Computed values

According to r2SCAN+rVV10, Ti2Rh9Cu (P4/mmm) has an electronic density of states near the Fermi level (within about 0.4 eV) of 0.874 states/eV per atom.
At the PET-OMat-S (machine-learned potential) level, the Ni_Al defect in Pt-Cu-Al compound Pt2CuAl (P4/mmm, tetragonal) (1-in-8 replacement) shows a substitution energy E_sub of 2.24 eV.
According to PBEsol, the Sn_Al defect (next to 3 Ag and 9 Al) in Ag-Al compound AgAl (R-3m, rhombohedral) (1-in-16 replacement) has a substitution energy E_sub of 0.65 eV.
According to PET-MAD-S 1.6 (machine-learned potential), AlGe9Si2 (P1, triclinic) (mid pair) has a pair association energy (negative favors association) of 0.243 eV.
According to r2SCAN+SOC, a (10-10)-oriented surface of Li2IrSi3 (lithium iridium silicide) (P63/mmc, hexagonal) (8.6 Å thick) has a computed band gap of 0.00 eV. When bulk Li2IrSi3 (phase not stated) is measured, the band gap is 0 eV (a metal, no gap).
At the HSE06 level, Ti substituting for Pd (site 2 of 2) in TiAl3-type Pd3In (I4/mmm) (1 in 24) shows an electronic density of states near the Fermi level (within about 0.4 eV) of 0.312 states/eV per atom.
According to MVS, a neutral Ga-on-Al antisite (site 4 of 4) in InGa2Al5N8 (Pmm2) (32-atom cell) has a computed widest band gap in the vicinity of the Fermi level of 3.150 eV and a computed highest occupied to lowest unoccupied eigenvalue gap of 3.150 eV.
According to WC, the H_O defect (next to 4 Ca) in pyrochlore Ta2Ca2O7 (1-in-28 replacement) has a computed widest band gap in the vicinity of the Fermi level of 2.952 eV and a computed highest occupied to lowest unoccupied eigenvalue gap of 0.000 eV.
According to MACE-MPA-0 (machine-learned potential), the Cd_Ag defect in Ni-Ag-Cu compound Ni3AgCu4 (Pmm2, orthorhombic) (1-in-4 replacement) has a substitution energy E_sub of -0.21 eV.
At the r2SCAN level, a (10-10)-oriented surface of TiRuP (titanium ruthenium phosphide) (P-62m, hexagonal) (10.7 Å thick) shows a nearest-neighbor distance averaged over all atoms of 2.420 Å, a distance between the top and bottom atomic planes of the slab of 9.334 Å and a shortest interatomic distance of 2.344 Å.
At the r2SCAN level, Cd substituting for Ga (site 5 of 5) in Ga5Al3P2As6 (Pm) (1 in 10) shows a computed widest band gap in the vicinity of the Fermi level of 1.354 eV and a computed highest occupied to lowest unoccupied eigenvalue gap of 0.000 eV.
According to r2SCAN+SOC, the V_Pd^{0} defect (site 1 of 4) in La-Pd-Cu compound La3Pd8Cu (Cm, monoclinic) (36-atom supercell, referenced to the pure elements) (remark: doubtful: it includes the strain energy of another functional's geometry) has a defect formation enthalpy ΔHf of 1.39 eV.
At the BEEF-vdW level, the Au_Co defect (next to 5 Hf and 2 Zr) in Hf-Zr-Co compound Hf3ZrCo2 (Pmc21, orthorhombic) (1-in-8 replacement) shows a substitution energy E_sub of 0.23 eV.
At the HSE06 level, a (010)-oriented surface of GaO (gallium oxide) (Immm, orthorhombic) (7.9 Å thick) shows a valence band maximum below the vacuum level of 5.88 eV.
At the HSE06 level, the (110) surface of HC2N3 (Cmc21) (7.7 Å film) shows a surface energy per unit area of 0.36 J/m2.
At the HSE06 level, the P_O defect in BaIn2O4 (barium indium oxide) (I41/amd, tetragonal) (1-in-16 replacement) (remark: doubtful: it includes the strain energy of another functional's geometry) shows a substitution energy E_sub of 4.98 eV.